DFT results

H-terminated Si(100)-(2×1) (one H per dimer atom), one impact of a neutral 25 eV Ar atom, incident along the normal, aimed at a point 0.1 Å from the middle of the widest gap between the top atoms, on a line that passes 1.91 Å from Si 1.2 Å below the top and 0.15 Å from Si 2.5 Å below the top, slab at 0 K, depths below the host's highest atom, negative above it by r²SCAN molecular dynamics (remark: one trajectory, not a mean) => gain in potential energy (at 1.2 fs) -0.02 eV, gain in potential energy (at 7.1 fs) 0.03 eV, gain in potential energy (at 13 fs) 0.18 eV, gain in potential energy (at 19 fs) 0.77 eV, gain in potential energy (at 25.1 fs) 2.80 eV, gain in potential energy (at 31.6 fs) 7.74 eV